Calculated properties

Calculations on monoclinic AgTaNb2W4 (space group C2/m, #12) with HSE06 yield a density of states within about 0.2 eV of the Fermi energy of 0.683 states/eV per atom. With LAK, we obtain for tetragonal AlB2N3 (space group I-4m2, #119) (biaxial ε_∥ = +1.5%, (110) plane) a volume of 7.5 A^3/atom. Calculations on RbAgHfF6 (space group P312) with EV93 yield a CBM effective mass of 0.70 m0. With rVV10, we obtain for rhombohedral PbZnSe2 (space group R3m, #160) a CBM effective mass of 0.23 m0. Calculations on cubic AuMgCuZn (space group F-43m, #216) with SCAN+rVV10 yield a density of states within about 0.2 eV of the Fermi energy of 0.252 states/eV per atom and a ⟨v_F⟩ of 12.96 10⁵ m/s. Calculations on tetragonal Sr4Sb2O (space group I4mm, #107) ((001)-plane biaxial strain: +2.4%, cell clamped out of plane) with r2SCAN (remark: without LO-TO splitting) yield a highest Γ-point phonon frequency of 258 cm-1. With HSE03, we obtain for L12 Fe3Ga (space group Pm-3m) a density of states within about 0.2 eV of the Fermi energy of 0.611 states/eV per atom, a spin polarization P close to the Fermi level of -57.08 % and a maximum spin magnetic moment on a single atom of 2.952 Bohr magnetons. As measured, Fe3Ga (Fm-3m) has an ordered moment of 1.5 μB (for Fe, 298 K, site A). Calculations on trigonal CsSnGaCl6 (space group P312, #149) with PBEsol+D3(BJ) yield a CBM effective mass of 1.28 m0.